Computed values

| Crystal | Symmetry | Functional | Remark | Top optical phonon [cm-1] |
|---|---|---|---|---|
| C4H8N2O4 | C2/m | r²SCAN+D3(BJ) | without LO-TO splitting | 3257 |
| Ag$_3$F$_7$Ti | R3m, No. 160 | PET-MAD-S 1.6 (machine-learned potential) | without LO-TO splitting | 545 |
| Cl$_4$Rb$_2$Sn | C2/m, No. 12 | PET-OMat-S (machine-learned potential) | doubtful: it relaxed to a cell whose proportions differ from the given one's by over 8%; without LO-TO splitting | 200 |
| CdCoO$_2$ | P4/mmm, No. 123 | MACE-MPA-0 (machine-learned potential) | without LO-TO splitting | 441 |
| CaHf$_2$Pt$_3$ | P4/mmm, No. 123 | PET-OMat-S (machine-learned potential) | without LO-TO splitting | 189 |
| Ag10Au2In3Bi | Pmmm | MACE-MPA-0 (machine-learned potential) | without LO-TO splitting | 136 |
| CoLa$_4$PdSn$_8$ | Cm, No. 8 | PET-OMat-S (machine-learned potential) | without LO-TO splitting | 237 |
| Zr2ZnAl | Pmmm | MACE-MPA-0 (machine-learned potential) | without LO-TO splitting | 259 |
| RhTeV | F$\bar{4}$3m, No. 216 | DFT (r2SCAN) | without LO-TO splitting | 174 |
| AlMo$_2$Nb$_3$ | P4/mmm, No. 123 | hybrid DFT (HSE06) | without LO-TO splitting | 314 |
| Nb4Mn4Ni4Tl3Ga | P-43m | MACE-MPA-0 (machine-learned potential) | not the ground state; without LO-TO splitting | 203 |
| Cd$_5$PRu$_6$ | Immm, No. 71 | DFT (PBEsol) | without LO-TO splitting | 397 |
| Ti4CrFe3 | P4/mmm | PET-OMat-S (machine-learned potential) | without LO-TO splitting | 364 |
| Pt3Rh2CuAl6 | Cmmm | PET-OMat-S (machine-learned potential) | without LO-TO splitting | 364 |
| GaHf$_6$NSc | F$\bar{4}$3m, No. 216 | PET-OMat-S (machine-learned potential) | without LO-TO splitting | 495 |
| BaN$_2$Si | I$\bar{4}$2d, No. 122 | MACE-MPA-0 (machine-learned potential) | without LO-TO splitting | 913 |